r2SCAN with HSE06 band edges gives a missing Mg atom in orthoenstatite MgSiO3 (8c site (0.14, 0.12, 0.51), most favorable growth conditions for this defect) a formation energy with Fermi level in mid gap of 1.40 eV.
HSE gives the PdRb2Se2(0 0 1) surface (Immm) (terminated by Rb over PdSe2, from the bulk band edges) an ionization energy of 2.71 eV.
HSE gives C30H28Co2N6O10 (P-1) a calculated layer band gap of 4.00 eV.
r2SCAN with HSE06 band edges predicts that a substitutional Li impurity at the Na site in NaPO3 (P-1) (most favourable growth environment for this defect, position 2i, (x, y, z) = (0.42, 0.74, 0.7)) has a formation energy with Fermi level at valence band top (charge 0) of 0.20 eV.
r2SCAN+rVV10 with HSE06 band edges gives interstitial H in Ag2SnSe3 (Imm2) a transition level above valence band (+1/0) of 0.05 eV and a transition level below conduction band (+1/0) of 0.06 eV.
HSE predicts that Sb migration by the interstitial mechanism in Al2O3 (R-3c) (corundum, charge -1) (remark: In r2SCAN a form with the displaced host atom further from the guest, or the host further rearranged, lies up to 0.2 eV below the lowest compact form) has a migration barrier (in all three dimensions) of 1.03 eV.
r²SCAN gives the Rh2BaP2(0 0 1) surface (I4/mmm) (terminated by half a layer of Ba over P) a surface energy of 0.69 J/m2.
HSE gives interstitial Au in Au2O7Se2 (Pba2) a transition level above valence band (+2/+1) of 0.39 eV, a transition level below conduction band (+2/+1) of 2.61 eV, a transition level above valence band (+1/0) of 2.28 eV, a transition level below conduction band (+1/0) of 0.72 eV, a transition level above valence band (0/-1) of 2.99 eV and a transition level below conduction band (0/-1) of 0.01 eV.
r2SCAN with HSE06 band edges predicts that a substitutional Cl impurity at the O site in NiCa4O6 (R-3c) (remark: further charges may be stable) has a zero phonon line (hole capture at charge 0) of 1.67 eV, a relaxation energy (hole capture at charge 0) of 0.72 eV, a mean phonon energy (hole capture at charge 0) of 52 meV, a lower bound on the Huang Rhys factor (hole capture at charge 0) of 13.7, a classical barrier to nonradiative capture (hole capture at charge 0) of 0.32 eV and an emission peak if radiative (hole capture at charge 0) of 0.95 eV.
HSE gives a missing H atom in LiCl·H2O (Cmcm) a transition level above valence band (+1/-1) of 1.84 eV and a transition level below conduction band (+1/-1) of 5.10 eV.
r²SCAN predicts that the Ca–Pt exchange defect in PtCa4O6 (R-3c) (charge: 0) has an energy to exchange two nearby atoms of 3.63 eV.
r2SCAN with HSE06 band edges predicts that a substitutional F impurity at the S site in Ag5YSr2S6 (C2/m) (Wyckoff site 4i, x = 0.4, y = 0, z = 0.27) has an emission width at 300 K (electron capture at charge 0) of 0.35 eV.
r2SCAN+rVV10 with HSE06 band edges predicts that a substitutional F impurity at the S site in BaS2 (C2/c) (remark: further charges may be stable) has a transition level above valence band (+1/-1) of 0.93 eV and a transition level below conduction band (+1/-1) of 1.77 eV.
r²SCAN gives the (10-11) surface of GdFe4B (P6/mmm) (ending in half a plane of Gd over Fe) a surface energy of 2.17 J/m2.
r2SCAN+rVV10 with HSE06 band edges predicts that O on F's site in SbOF3 (P-1) (site 2i at 0.23 0.56 0.52, in equilibrium with the phases into which the crystal would decompose) (remark: further charges may be stable) has a formation energy with Fermi level at valence band top (charge 0) of 1.41 eV and a formation energy with Fermi level at valence band top (charge -1) of 3.70 eV.
HSE gives Te on Al's site in Al2TeSe2 (I41md) a transition level above valence band (+2/+1) of 0.02 eV, a transition level below conduction band (+2/+1) of 3.27 eV, a transition level above valence band (+1/0) of 0.87 eV, a transition level below conduction band (+1/0) of 2.42 eV, a transition level above valence band (0/-1) of 1.11 eV and a transition level below conduction band (0/-1) of 2.18 eV.
r2SCAN+rVV10 gives a self-trapped hole in Ca2Sb2S5 (P21/c) (remark: no self-trapped carrier was found) a trapping energy of 0.00 eV.
r²SCAN predicts that the W2B(1 0 1) surface (I4/mcm) (terminated by W over B) has an outer atoms move out from slab middle (W) of -0.20 Å.
r²SCAN gives the Ba3Si6O12N2(0001) surface (P-3) (terminated by half a layer of Ba over Ba and 3 O, from the bulk band edges) an ionization energy of 4.48 eV.
r²SCAN predicts that the A15 SnMo3(1 1 1) surface (Pm-3n) (terminated by 3 Mo over Sn and, on the other side, terminated by Sn over 3 Mo) has a mean surface energy of 2.63 J/m² and a mean tensile surface stress averaged over directions of 2.3 N/m.
r2SCAN with HSE06 band edges gives a substitutional Mg impurity at the Zn site in ZnSe2O5 (Pbcn) (reservoirs: phases into which the host would decompose) a formation energy with Fermi level at valence band top (charge 0) of -0.08 eV.
r2SCAN+U gives the V2Mn2CsO7Cl(0 1 0) surface (Pma2) (terminated by half a layer of Mn2Cl2 over Cs) a moment within spheres of topmost atoms (Mn) of 3.91 μB.
r²SCAN gives a random alloy of CoSn1.5Ta0.5 (I4/mcm) a formation energy of 0.11 eV/atom.
r2SCAN+rVV10 gives InTm2Na3Se6 (C2/m) a volume of 24.2 Å³/atom.
r²SCAN gives the Cs2RbCoC6N6(0 1 0) surface (P2_1/c) (terminated by N (out of CN2) over CN (out of CN2), C, Cs, N, C, RbCo, C, N, Cs, C, CN2, CN2 and C) a calculated gap at face of 4.42 eV.
r2SCAN+rVV10 gives the BeCd3Se4(1 1 0) surface (P-43m) (terminated by Se over 2 Cd, from the bulk band edges) an electron affinity of 4.38 eV.
r²SCAN predicts that the Si–Zr exchange defect in Zr3SiC (Cmcm) (charge: 0) has an energy to exchange two nearby atoms of 5.01 eV.
r2SCAN+U predicts that a neutral missing Cr atom in perovskite CrInO3 (under chromium-rich conditions) has a formation energy of 7.55 eV.
r2SCAN with HSE06 band edges predicts that a substitutional Sn impurity at the In site in GaInZnO4 (Cmcm) has a transition level above valence band (+1/0) of 2.72 eV and a transition level below conduction band (+1/0) of 0.02 eV.
r2SCAN+rVV10 predicts that the C8H24F6N7NiP(0 1 0) surface (P-1) (terminated by 2 H over H and C3H) has a tensile surface stress averaged over directions of 0.1 N/m.
HSE gives Y vacancy in YWN3 (C2/c) (site 4e at 0 0.71 0.25) (remark: further charges may be stable) a transition level above valence band (+3/+2) of 0.24 eV, a transition level below conduction band (+3/+2) of 3.13 eV, a transition level above valence band (+2/+1) of 0.30 eV, a transition level below conduction band (+2/+1) of 3.07 eV, a transition level above valence band (+1/-3) of 1.40 eV and a transition level below conduction band (+1/-3) of 1.98 eV.
r²SCAN gives the IrCr3N(1 0 0) surface (Pm-3m) (terminated by CrIr over Cr2N) a work function of 4.22 eV.